1. In2Te (Cmcm, #63), (100) slab, film thickness 4.3 Å: r²SCAN work function 4.5 eV
2. MgMoTi2 (P4/mmm, #123), (110) slab, film thickness 4.5 Å: optPBE-vdW work function 4.2 eV